Compound; Symmetry; System; Method; Remark; Result
SrCa₃Au₈Al₄; Imm2; -; PET-OMat-S (machine-learned potential); -; "v_t (polycrystal) 1.806 km/s; θ_D from the mean sound velocity 212.3 K"
Pb₂SnSeTe₂; P1; neutral V_{Te} defect (site 2 of 4), 24-site supercell; GGA-PBEsol; -; "average outward movement of the atoms coordinating the defect site -0.118 Å; maximum atomic displacement in the host lattice 0.243 Å"
Ta2GaC MAX phase; P63/mmc; Mo substituting for Ta, 1 in 16; HSE; -; DOS near E_F (about ±0.4 eV) 0.285 states/eV per atom
GaAl₄P₂Sb₃; Imm2; neutral V_{P} defect, 30 atoms per supercell, pure elements as reference; SCAN+rVV10; doubtful: it includes the strain energy of another functional's geometry; E_f 3.78 eV